Simulation summary

An atomically thin sheet of ZrSiTe was studied in GGA-PBEsol, where its E_vac − E_F equals 4.74 eV.